Computed values

| crystal | case | method | remark | result |
|---|---|---|---|---|
| (2×1) phase of Br-covered Si(001) | neutral Sn atom on Si's site, 2.36 nm² cell | HSE06-D3(BJ)//r²SCAN+rVV10 | r2SCAN+rVV10 missed its lab check | E_seg, 9th → 1st (outermost) layer (negative if favorable) -0.21 eV; segregation energy from layer 9 to layer 2, negative if favorable -0.08 eV; segregation energy from the ninth to the third atomic layer (between the dimer rows), negative if favourable -0.22 eV; segregation energy to the 3rd atomic layer from the 9th, under a dimer row (negative = energetically favored) 0.09 eV; energy of the atom in the fourth layer between the dimer rows relative to the ninth layer -0.19 eV; E_seg, 9th → 4th layer, under a dimer row (negative if favorable) 0.14 eV |
| Si(001)-2×1 with H termination | neutral Al atom on Si's site, 2.36 nm² cell | r²SCAN+rVV10 | this method missed its lab check; a state is metallic, and so sensitive to the k-mesh | segregation energy from the ninth atomic layer to the top atomic layer (negative if favourable) -0.04 eV; E_seg from layer 9 to layer 2, negative if favourable 0.02 eV; segregation energy from the ninth atomic layer to the third atomic layer (between the dimer rows), negative if favorable -0.23 eV; surface segregation energy from the 9th to the 3rd atomic layer (below a dimer row), negative if favored 0.21 eV; fourth-layer between-row segregation energy relative to the ninth layer, negative if favourable -0.12 eV; energy to move the atom from the ninth to the fourth atomic layer below a dimer row, negative if favourable 0.18 eV |
| (2×1) phase of H-covered Ge(001) | neutral S atom on Ge's site, 1.28 nm² cell | HSE06-D3(BJ)//r²SCAN+rVV10 | r2SCAN+rVV10 missed its lab check; includes a rearrangement of the surface | E_seg, 9th → 1st (outermost) layer (negative if favorable) -1.38 eV; segregation energy from the ninth to the third atomic layer (between the dimer rows), negative if favourable -0.39 eV; segregation energy to the 3rd atomic layer from the 9th, under a dimer row (negative = energetically favored) -0.93 eV |
| biaxially strained (−3.0%) clean Si(001)-(2×1) | neutral Sb atom on Si's site, 2.22 nm² cell | HSE06-D3(BJ)//r²SCAN+rVV10 | r2SCAN+rVV10 missed its lab check; its electronic state is in doubt; may include the trapping of the dopant's carrier | E_seg, 9th → 1st (outermost) layer (negative if favorable) -1.77 eV; segregation energy from layer 9 to layer 2, negative if favorable -0.61 eV; segregation energy from the ninth to the third atomic layer (between the dimer rows), negative if favourable -0.34 eV; segregation energy to the 3rd atomic layer from the 9th, under a dimer row (negative = energetically favored) -0.29 eV; energy of the atom in the fourth layer between the dimer rows relative to the ninth layer -0.32 eV; E_seg, 9th → 4th layer, under a dimer row (negative if favorable) -0.18 eV |